{"formula": "gas-phase ion-pair formation e⁻ + Hf(NMe2)(OMe) → Hf(OMe)⁺ + NMe2⁻ + e⁻", "xc": "B2GP-PLYP-D3(BJ)//ωB97X-D3(BJ)", "remark": "not checked against measurements", "thermochemical threshold at 0 K [eV]": 9.56}
{"formula": "isolated gold adatom at a B step on Au(111)", "xc": "transition-state theory on r2SCAN+rVV10", "remark": "this method missed its lab check on barriers", "hopping rate per path along the step edge, at its foot, at 25 °C [s⁻¹]": 580000, "hopping rate per path along the step edge, at its foot, at 100 °C [s⁻¹]": 1.1e+07, "hopping rate per path along the step edge, at its foot, at 250 °C [s⁻¹]": 3.3e+08, "hopping rate per path along the step edge, at its foot, at 400 °C [s⁻¹]": 2.2e+09}